Within RPBE//r2SCAN+rVV10, the reaction O-SiCl3* + H2O → O-SiCl2(OH)* + HCl (co-reactant's ligand exchange; following O-H* + SiCl4 → O-SiCl3* + HCl; the grafted Si is bonded to one O of the surface) on α-cristobalite SiO2(101) with 4.9 single silanols per nm² (1.63 nm² cell) (remark: not checked against measurements) is found to have an E_ads of the unreacted molecule (negative = bound) of -0.39 eV, an overall reaction energy, from separated reactants to separated products of -0.23 eV, an energy change from the separated reactants to the separated products, at the energetically preferred site found of -0.33 eV, a ΔE_rxn from the separated reactants to the adsorbed products, prior to desorption of -0.34 eV and a desorption energy of the gaseous product of 0.11 eV.
Within HSE06-D3(BJ)//r2SCAN+rVV10 with a CCSD(T) cluster correction, the etch step (*Si)SiHCl2 + H2O(g) → *SiH + SiHCl2(OH)(g) (H2O breaking the last Si-Si back bond) on H-terminated Si(111) (one H per surface Si atom) (lateral cell size: 1.15 nm²) (remark: not checked against measurements) is found to have an adsorption energy ΔE_ads of the unreacted species (more negative = more strongly bound) of -0.17 eV, an energy of the separated products relative to the separated reactants of -0.65 eV, a ΔE (separated reactants → adsorbed products) of -0.90 eV and a desorption energy of the gas-phase product of 0.25 eV.